Computed values

Crystal & Space group & Case & Theory & Remark & Result \\
\hline
Hf2SnSiO8 & Imm2 & - & SevenNet-l3i5 (machine-learned potential) & - & formation energy -2.72 eV per atom \\
ordered Ba$_{0.5}$Ca$_{0.5}$Ga$_{3}$Si$_{0.5}$Ge$_{0.5}$ & Amm2 & - & AM05 & doubtful: it includes the strain energy of another functional's geometry & energy of mixing from Ba2Ga6SiGe and Ca2Ga6SiGe in the Amm2 structure 6.137 meV/atom \\
Rb3BiF6 & R3 & neutral Rb vacancy (site 1 of 3), 30-atom cell, from the pure elements & PET-OMat-S (machine-learned potential) & - & formation energy 4.31 eV \\
Tl$_{4}$HgS$_{2}$ & P-1 & - & HISS+SOC & doubtful & electron effective mass 0.22 electron masses \\
Nb3Au & Pm-3n & Zn substituting for Nb, 1 in 24 & HSE06 hybrid DFT & doubtful: it includes the strain energy of another functional's geometry & substitution energy -0.03 eV \\
Al$_{5}$Mn (10-10) & P-62m & 4.0 Å film & r2SCAN meta-GGA & doubtful & work function 4.12 eV \\
Al$_{16}$Ir$_{7}$Ti$_{6}$ & Fm-3m & neutral oxygen at an interstitial site, 29-atom cell, from the pure elements & HSE06 hybrid DFT & doubtful: it includes the strain energy of another functional's geometry & formation energy -4.47 eV \\
hcp Mg & P6$_{3}$/mmc & lead at a substitutional site, 1 in 36 & SevenNet-0 (machine-learned potential) & - & substitution energy -0.08 eV \\
RuCo2Ni2 & C2/m & (100) surface, 7.2 Å film & DFT (PBEsol) & - & surface energy 2.76 J/m² \\
ordered AgInS$_{0.5}$TeSe$_{0.5}$ & C2 & - & TM & doubtful: this method may have relaxed the cell to another structure than the given one & formation energy -0.26 eV per atom \\
Bi$_{2}$AuY & P4/mmm & - & r2SCAN meta-GGA & - & density of states within about 0.4 eV of the Fermi level 0.467 states/eV per atom \\
WTiB$_{2}$ & Pmc2$_{1}$ & - & r2SCAN meta-GGA & - & density of states within about 0.2 eV of the Fermi level 0.176 states/eV per atom \\